Q: What does DFT (r2SCAN) give for RuAl (CsCl prototype), Σ3 (112)[1-10] symmetric tilt grain boundary, Ni on Ru site (one Ru atom replaced by solute per 0.87 nm² of GB, 1.3 Å from the boundary plane) (remark: not checked against measurements; the host has moments that may be an artifact)?
A: The bulk-to-segregation-site energy difference for the solute, substitutional in bulk RuAl as reference (negative = exothermic segregation) is 0.00 eV.